{"formula": "free-standing α-Al2O3(01-12) thin film (corundum, R-3c, 7 cation layers)", "case": "indexing cell: 4.8 × 4.8 × 13.0 Å, adsorbates: none", "xc": "r2SCAN+rVV10", "remark": "not checked against measurements", "mean cation Bader charge in cation layer 1 (counted from the face with the higher vacuum level) [e]": 2.48, "mean cation Bader charge in cation layer 2 (counted from the face with the higher vacuum level) [e]": 2.52, "mean cation Bader charge in cation layer 3 (counted from the face with the higher vacuum level) [e]": 2.52, "mean cation Bader charge in cation layer 4 (counted from the face with the higher vacuum level) [e]": 2.52, "mean cation Bader charge in cation layer 5 (counted from the face with the higher vacuum level) [e]": 2.52, "mean cation Bader charge in cation layer 6 (counted from the face with the higher vacuum level) [e]": 2.51}
{"formula": "the reaction (CH3)3CNH* → (CH3)3CN* + H* on Mo(321)", "xc": "RPBE//rev-vdW-DF2", "remark": "not checked against measurements", "reaction energy (each species adsorbed separately) [eV]": -0.32}
{"formula": "antiparallel bilayer of MoSe2 on WSe2 midway between AbA BaB and AbA CbC stacking", "case": "stacking order: bottom → top, anions: uppercase, lattices: strained to match, doping: symmetric dual gate, carrier temperature: 300 K, geometry: fixed", "xc": "LDA", "remark": "not checked against measurements", "electronic free energy relative to AbA BaB stacking with 3×10¹³ holes per cm² [meV per unit cell]": 34.82, "electronic free energy relative to AbA BaB stacking with 1×10¹³ holes per cm² [meV per unit cell]": 33.64, "electronic free energy relative to AbA BaB stacking with 0.3×10¹³ holes per cm² [meV per unit cell]": 33.11, "electronic free energy relative to AbA BaB stacking with no carriers [meV per unit cell]": 32.87, "electronic free energy relative to AbA BaB stacking with 0.3×10¹³ electrons per cm² [meV per unit cell]": 32.96, "electronic free energy relative to AbA BaB stacking with 1×10¹³ electrons per cm² [meV per unit cell]": 33.13}
{"formula": "amorphous InGaZnO4 with a low mass density of 5.53 g cm⁻³", "case": "Ga atom (bonded to 4 O; 3.72 Å from the defect) at interstitial H (charge -1; as a hydroxyl; nearest metals Zn at 2.6 Å, In at 2.8 Å, Ga at 2.9 Å, Ga at 2.9 Å and In at 3.1 Å)", "xc": "r²SCAN", "remark": "such values missed their lab check; a learned potential made the glass; it may ionize in a larger cell; metals trap two of the electrons, and in HSE06 such forms are almost never as stable as charge +1; the sign means little, as η is near 1", "quadrupole coupling C_Q of ⁷¹Ga [MHz]": -17.3, "field-gradient asymmetry η": 0.93}